Calculated properties

[HSE06 hybrid DFT] cubic CdMg3Te4 (space group #215), Bi_{Cd}, chemically ordered alloy (remark: spin-orbit coupling matters here, and is left out; the host's gap may be too narrow): transition level ε(0/+) measured from the VBM = 1.84 eV, transition level ε(0/+) measured down from the CBM = 0.91 eV, transition level ε(-/0) measured from the VBM = 2.22 eV, transition level ε(-/0) measured down from the CBM = 0.53 eV
[r2SCAN+rVV10] bare Ge(100), with buckled dimers (p(2×2)), Si atom (bonded to H and 3 C) of intact adsorbed SiHMe3, coverage 0.78 per nm²: Si–H bond length = 1.56 Å, smallest bonded Si–C distance = 1.85 Å, Si-C bond length (max) = 1.86 Å, height relative to the topmost heavy atom of the surface before adsorption = 2.2 Å
[ωB97M-V/SMD//B3LYP-D4 with 12 explicit outer waters] conversion of [Ba(H2O)9]²⁺ to [BaCl(H2O)7]⁺ in water by uptake of one Cl⁻ ion and loss of 2 H2O (remark: this method missed its lab check; the method's mean absolute error on like measurements is 2.5 log units; a structure keeps a stray imaginary mode): binding constant expressed as log10 K at 25 °C = -2.2, standard free energy of reaction (ΔG°_r, 25 °C) = 12.4 kJ/mol
[harmonic transition-state theory on optB88-vdW//rev-vdW-DF2] reaction NH3* + I* → NH2* + HI* on Al/Cu-terminated η2-CuAl(001) (axes b < c < a) (remark: the same calculation in rev-vdW-DF2 missed its lab check on barriers): base-10 logarithm of the per-site reverse rate constant in s⁻¹ at 300 °C and unit coverages = 9.1
[r2SCAN ΔSCF on r2SCAN+rVV10 geometries] trimethylsilylated α-cristobalite SiO2(101) (2.4 OSiMe3/nm², 2.4 OH/nm²), surface C atom (bonded to 3 H, and to Si of the adsorbate; 1.0 Å below the adsorbate-free surface's top heavy atom) beside reacted SiH2 (turned into CH5Si (with CH3 from the slab, on Si)), surface concentration Γ = 0.61 nm⁻² (remark: its lab check passed, but had no case like this; one of several forms of this termination; other products may be lower): C 1s BE (vs. E_vac of the adsorbate-free surface, one-point calibration to experiment) = 288.85 eV
[DFT (PBEsol)] otherwise H-covered Si(110), band of the bend of SiH bonded to three Si (4 modes per cell) at the reacting site after the step PH3(g) → PH2* + H* (at two bonded surface atoms (bare Ge and bare Ge)), 1.3 nm² cell (remark: not checked against measurements; the product may have lower forms): infrared band strength per cell for out-of-plane polarisation = 1.4 km/mol
[r2SCAN+rVV10] HCl/hydroxylated m-ZrO2(001), θ(HCl) = 1.9 nm⁻², bridging OH before adsorption 7.5 nm⁻², simulation cell with a 1.07 nm² cross-section parallel to the surface (remark: from a provisional projection): mean ICOHP per Cl–Zr bond, added Cl with 1 Zr neighbours = -3.27 eV, mean ICOBI per Cl–Zr bond, added Cl with 1 Zr neighbours = 0.54
[rev-vdW-DF2//r2SCAN+rVV10] initially bare monoclinic HfO2(-111), after adsorbing 1.5 HBr per nm², 1.31 nm² cell: vacuum potential energy step change from the unmodified surface, relative to the deep-slab potential = 0.21 eV
[r2SCAN meta-GGA] Nb atom inserted into amorphous W64B20N16, largest interstitial voids as initial sites, relaxed, arithmetic mean over sites (remark: not checked against measurements; a learned potential made the glass): E_sol vs. bulk Nb = -0.18 eV
[ωB97M-V/C-PCM//B3LYP-D4] aqueous cleavage of the Si-C bond of SiF3-CH=CH2 (a cluster model of a low-k film, as made or after a plasma) by F⁻, 3 extra explicit H2O, [etchant] = 1 M, associative pathway (remark: this method missed its lab check; no saddle was found, so a constrained structure stands in for it; in ωB97M-V/SMD it lies below a neighboring minimum, so is no barrier from that side): G(TS1) − G(separated reactants) for Si–F formation at 25 °C = 36.3 kJ/mol
[DD-PBE0 on HSE06 geometries] hexagonal La2O3 (space group #164), Al_{La}, charge -1, spin 1/2, about Cs symmetry, nucleus: La with 7 O at 2.35 to 2.70 Å, 8.62 Å from the atom with the most spin (remark: hardly checked against measurements for such a metal; the cell is far too small for this state; the orbital term is left out, and may be large; the isotropic part lacks core polarization): isotropic hyperfine constant a_iso of ¹³⁹La = 13.7 MHz, anisotropic ¹³⁹La hyperfine coupling constant b (A∥ = a + 2b) = -0.26 MHz
[r2SCAN meta-GGA] O vacancy with added H near the amorphous La2O3/amorphous SiO2 interface, distance from interface 1 into the amorphous La2O3: 1.8 Å (remark: one site in one model; a nearby site is lower; a lower state of another sort isn't counted; not checked against measurements): binding energy with respect to atomic H (positive = exothermic binding), q = +1 → +1 = 3.60 eV
[ωB97M-V//r2SCAN+rVV10] fluorinated α-Al2O3(0001), with 10.2 F per nm², ligand transfer F* + AlCl2(CH3) → Cl* + AlFCl(CH3), which hands Cl to a top Al atom (originally bonded to 2 O and 2 F), 1.37 nm² cell (remark: r2SCAN+rVV10 missed its lab check on barriers; a higher saddle may lie on the way; a lower path may exist; a more strongly bound state lies off this path; the starting site has a lower form): largest cumulative energy rise from any state to a later one on the reaction and desorption pathway = 1.58 eV
[r2SCAN ΔSCF on HSE06 geometries] all-amorphous SiO2-on-InGaZnO4 stack, Ga atom (bonded to 4 O at 1.82 to 1.90 Å; 3.8 Å from the defect's centre; 2.8 Å into the amorphous InGaZnO4 from the interface) at interstitial O (charge 0; 6.2 Å into the amorphous InGaZnO4 from the interface) in a stack (remark: atoms' shifts narrowly missed their lab check; one small model of the interface; includes a wider rearrangement of the stack; atoms move off their sites): change in the same atom's Ga 2p binding energy on introducing the defect = -0.01 eV
[r2SCAN meta-GGA] hexagonal WC (space group #187), self-supporting film (orientation (10-10), thickness 3.03 nm), 24-atomic-layer slab, asymmetrically terminated, topmost layer C, 300 K, J ∥ [1-210] (remark: not checked against measurements; magnetic here, unlike the bulk, perhaps spuriously; functionals differ widely on its moments; another spin state competes): width-normalised ballistic conductance for a chemical potential shift of -0.2 eV = 20.5 G₀/nm, width-normalised ballistic conductance for a chemical potential shift of -0.1 eV = 18.3 G₀/nm, width-normalised ballistic conductance for a chemical potential shift of +0.1 eV = 14.4 G₀/nm, width-normalised ballistic conductance for a chemical potential shift of +0.2 eV = 13.0 G₀/nm
[harmonic transition-state theory on r2SCAN+rVV10//rev-vdW-DF2] the reaction SiH3Cl* → SiH3* + Cl* on Si-terminated NiSi2(111) precovered with 7.8 CO per nm², 1.15 nm² cell (remark: the same calculation in rev-vdW-DF2 missed its lab check on clean surfaces' barriers; the layer has a lower arrangement that the search missed; the surface itself rearranges; counts from the reactant's rearranged layer; the top may be too high, as its layer is in a higher form than the reactant's; the layer is metastable): log10 of the reactive sticking coefficient at 300 °C, neglecting site blocking by the layer = -11.8
[LAK on r2SCAN geometries] amorphous oxide with a metal composition of In:Ga:Zn = 3:2:1, O atom (bonded to 3 In and 1 Zn; 2.42 Å from the defect) at an O vacancy (charge +2; the missing O was bonded to 1 In, 1 Ga and 2 Zn; nearest metals Ga at 2.3 Å, Zn at 2.3 Å, Zn at 2.5 Å, In at 2.6 Å and Zn at 3.1 Å) (remark: such values missed their lab check; a learned potential made the glass): C_Q (e²qQ/h) of ¹⁷O = 5.34 MHz
[r2SCAN+rVV10] β-Si3N4(0001) surface with 6.0 NH2/nm² and 6.0 NH/nm², reaction N-H* + SiH3Me → N-SiH2Me* + H2 (first ligand exchange), calculated in a cell of 1.50 square nanometers: post-reaction bond distance R(Si-N) of the newly formed bond = 1.71 Å
[ωB97M-V/SMD//B3LYP-D4] aqueous cleavage of the Si-O bond of SiF3-OSO2OH (a cluster model of SiO2 in sulfuric acid) by water (helped by H3PO4), 3 extra explicit H2O, [etchant] = 1 M, associative pathway (remark: this method missed its lab check; the change with temperature is unreliable; a lower path may exist): largest free energy barrier at 80 °C measured from the reactants or any preceding minimum = 28.0 kJ/mol, largest free energy barrier at 160 °C measured from the reactants or any preceding minimum = 28.1 kJ/mol
[HSE06 on r2SCAN geometries] amorphous oxide with a metal composition of In:Ga:Zn = 4:1:1, O atom (bonded to 1 In, 1 Ga and 2 Zn; 3.35 Å from the defect) at interstitial H (charge -1; as H on metal; nearest metals Zn at 1.8 Å, In at 1.8 Å, Zn at 3.2 Å, Ga at 3.4 Å and Ga at 3.7 Å) (remark: such values missed their lab check; a learned potential made the glass; usually not the lowest form at this charge; includes a lasting rearrangement of the glass): C_Q (e²qQ/h) of ¹⁷O = -3.84 MHz
[r2SCAN-D4/SMD//B3LYP-D4] aqueous cleavage of the Si-O bond of Si(C(CH3)3)(CH3)2-OSiH3 (a cluster model of a silylated oxide or low-k film) by water (helped by H3PO4), microsolvated by 3 additional H2O, c(etchant) = 1 mol/L, direct path without an adduct (remark: this method missed its lab check): relative Gibbs energy of the pre-reactive complex (25 °C, separated reactants as zero) = 21.6 kJ/mol, Gibbs energy of activation Δ‡G at 25 °C referenced to the separated reactants (Si–O bond making and breaking, 2 hydrogen transfers) = 124.0 kJ/mol, G(product complex) − G(separated reactants) at 25 °C = 26.6 kJ/mol
[LAK ΔSCF on r2SCAN geometries] amorphous oxide with a metal composition of In:Ga:Zn = 1:4:1, In atom (with a share of the trapped electrons; neighbours O at 2.09, 2.14, 2.31 and 2.47 Å; nearest metal Ga at 2.91 Å; 2.96 Å from the defect) at interstitial H (charge -1; as a hydroxyl; nearest metals Ga at 2.4 Å, In at 2.4 Å, Ga at 2.5 Å, Zn at 2.6 Å and Ga at 2.7 Å) (remark: not checked against measurements; a learned potential made the glass; metals trap two of the electrons, and in HSE06 such forms are almost never as stable as charge +1; without the cell's charged background, about 0.2 eV higher per unit of positive charge): ΔBE(In 3d) relative to the In mean in the defect-free film = -0.30 eV
[r2SCAN meta-GGA] GaAlAs2 (P-4m2) containing 1.4×10²¹ Zn atoms/cm³ in place of 12.5% of the Al atoms, non-SOC calculation, ordered alloy host at its undoped r2SCAN lattice constants, periodic neutral impurity array (remark: not checked against measurements): number of valence-band holes per acceptor = 1
[ωB97M-V/SMD//B3LYP-D4] second transition state in the aqueous cleavage of the Si-H bond of Si(OSiH3)(SiH3)2-H (a cluster model of silicon's native oxide) by water (helped by NH3), 3 further explicit waters, etchant at 1 mol/L, associative path; at this point: Si-H breaks and H transfer: Si-H WBO (bond to leaving group) = 0.20, intrinsic atomic orbital partial charge on the central silicon atom = 0.98 e, intrinsic atomic orbital (IAO) charge of the departing hydrogen = -0.32 e